{"compound": "Ca8AuSb5", "space_group": "I-4, #82", "method": "r²SCAN+rVV10", "elastic constant (C11) [GPa]": 85.6, "elastic constant (C12) [GPa]": 18.6, "elastic constant (C13) [GPa]": 20.4, "elastic constant (C33) [GPa]": 84.9, "elastic constant (C44) [GPa]": 18.0, "elastic constant (C66) [GPa]": 21.0}
{"compound": "TmPtSn", "space_group": "P-62m", "method": "r²SCAN", "elastic constant (C11) [GPa]": 213, "elastic constant (C12) [GPa]": 83.9, "elastic constant (C13) [GPa]": 92.4, "elastic constant (C33) [GPa]": 169, "elastic constant (C44) [GPa]": 70.1}